Computed values

HZO in Pc, Sb_Hf, total magnetic moment 1 μB for q = -2 and 0 μB for q = -3, metastable configuration at q = -3 / r2SCAN (remark: one charge is never the lowest (negative U); the same atoms are lower as another defect; from an extrapolated curve; such values missed their lab check) / Franck–Condon relaxation energy in charge state -3 after a vertical transition from charge state -2 1.32 eV / Huang-Rhys parameter for charge state -3, from the relaxed geometry of charge state -2 53
C-type yttrium oxide, Si_Y, 6-coordinate Y site, mean Y–O bond length 2.28 Å, spin-only moments 0 μB (charge -1) and 1 μB (charge -2), charge -2 in a higher-lying local minimum / HSE06 (remark: it has rearranged away from the named sites; from an extrapolated curve; such values missed their lab check) / Franck–Condon relaxation energy in charge state -2 after a vertical transition from charge state -1 1.14 eV / Huang-Rhys parameter for charge state -2, from the relaxed geometry of charge state -1 31